DFT results

LDA gives parallel-stacked bilayer InSe switched from AbbA BccB to AbbA CaaC by interlayer sliding (biaxial strain of +4%, stacking sequence read from the bottom up, capital letters denote anions) (remark: not checked against measurements) a lattice constant (fixed at the lone layer's with this strain) of 4.109 Å, a change in the electrostatic potential step (vacuum above minus below) of -50.7 mV, a switchable 2D polarization (half the magnitude of the change in the vertical dipole per area) of 0.224 pC/m, a sliding barrier of 30.15 meV per unit cell, a sliding barrier per area of 2.062 meV/Å² and a peak interlayer shear stress of 447 MPa.

rev-vdW-DF2 gives a parallel-aligned MoSe2 bilayer undergoing in-plane interlayer translation from AbA BcB to AbA CaC registry (biaxial strain of +1%, stacking sequence read from the bottom up, capital letters denote anions) (remark: not checked against measurements) a lattice constant (fixed at the lone layer's with this strain) of 3.327 Å, a change in the electrostatic potential step (vacuum above minus below) of 117.2 mV, a switchable 2D polarization (half the magnitude of the change in the vertical dipole per area) of 0.519 pC/m, a 2D elastic constant C11 of one layer of 107.1 N/m and a 2D elastic constant C12 of one layer of 23.6 N/m.

r2SCAN+rVV10 predicts that a stack of α-In2Se3 (fourfold side down), α-In2Se3 (fourfold side up) and α-In2Se3 (fourfold side down) (bottom to top) in AbBcA BcAaB AbBcA stacking (stacking sequence read from the bottom up, capital letters denote anions) (remark: not checked against measurements) has a lattice constant (fixed at the lone layer's) of 4.028 Å, a magnitude of the electrostatic potential step across a lone α-In2Se3 layer on this lattice of 1.364 V, an interlayer binding energy (per interface) of 15.70 meV/Å², an electrostatic potential step (vacuum above minus below) of -1365.6 mV and an out-of-plane 2D polarization (positive upward) of -12.091 pC/m.

r2SCAN+rVV10 gives MoS2 (4 ML, layer sequence AbA BcB CbC AcA) (stacking sequence read from the bottom up, capital letters denote anions) a lattice constant (fixed at the lone layer's) of 3.171 Å.

optB86b-vdW gives a bilayer of α-In2Se3-type Ga2S3 (fourfold side down) sliding from AbBcA BcCaB to AbBcA CaAbC stacking (sites lettered from the bottom, anions in capitals) (remark: not checked against measurements) a lattice constant (fixed at the lone layer's) of 3.610 Å, a change in the electrostatic potential step (vacuum above minus below) of -23.5 mV and a switchable 2D polarization (half the magnitude of the change in the vertical dipole per area) of 0.104 pC/m.

LDA predicts that a WS2/MoS2/WS2 trilayer with AbA CaC AcA stacking (bottom to top) (stacking notation starts at the bottom, capitals mark anions, common in-plane lattice imposed on the layers) (remark: not checked against measurements) has a lattice constant of 3.127 Å, an electrostatic potential step (vacuum above minus below) of 80.6 mV and an out-of-plane 2D polarization (positive upward) of 0.714 pC/m.

LDA predicts that a 3-layer stack of GaS in AbbA CaaC AbbA stacking (sites lettered from the bottom, anions in capitals) (remark: not checked against measurements) has a lattice constant (fixed at the lone layer's) of 3.532 Å, an electrostatic potential step (vacuum above minus below) of 0.0 mV and an out-of-plane 2D polarization (positive upward) of 0.000 pC/m.

r2SCAN+rVV10 gives a 4-layer stack of BN in Ab Ba Ac Ca stacking (stacking sequence read from the bottom up, capital letters denote anions) a lattice constant (fixed at the lone layer's) of 2.498 Å.

r2SCAN+rVV10 predicts that a 5-layer stack of WS2 in AbA BcB CaC AcA CaC stacking (sites lettered from the bottom, anions in capitals) has a lattice constant (fixed at the lone layer's) of 3.173 Å.

optB86b-vdW predicts that a 5-layer stack of WSe2 in AbA BcB CbC BcB CbC stacking (stacking sequence read from the bottom up, capital letters denote anions) (remark: not checked against measurements) has a lattice constant (fixed at the lone layer's) of 3.297 Å, an interlayer binding energy (per interface) of 25.28 meV/Å², an electrostatic potential step (vacuum above minus below) of -50.8 mV and an out-of-plane 2D polarization (positive upward) of -0.450 pC/m.

optB86b-vdW predicts that a bilayer of GaSe-type Ga2SSe (Se-Ga-Ga-S from the bottom) on H-MoTe2 sliding from AbA BccB to AbA CaaC stacking (stacking notation starts at the bottom, capitals mark anions, common in-plane lattice imposed on the layers) (remark: not checked against measurements) has a lattice constant of 3.596 Å, a change in the electrostatic potential step (vacuum above minus below) of 69.2 mV and a switchable 2D polarization (half the magnitude of the change in the vertical dipole per area) of 0.306 pC/m.

r2SCAN+rVV10 gives an antiparallel bilayer of CdI2-type CaCl2 on InSe sliding from AbbA BaC to AbbA CbA stacking (sites lettered from the bottom, anions in capitals, strained to a common lattice) (remark: not checked against measurements) a lattice constant of 4.026 Å, a biaxial strain of the InSe layer of 0.52 %, a biaxial strain of the CdI2-type CaCl2 layer of -1.2 %, a change in the electrostatic potential step (vacuum above minus below) of 64.7 mV, a switchable 2D polarization (half the magnitude of the change in the vertical dipole per area) of 0.287 pC/m and an interlayer binding energy (in AbbA BaC stacking) of 11.62 meV/Å².